1. CuTlO2 (R-3m): PBEsol calculated density 8.156 g cm⁻³, avg. NN distance rNN 1.920 Å, lattice parameter a 3.482 Å, cell length c 17.44 Å, avg. NN distance at the Tl site (6 neighbors) 2.298 Å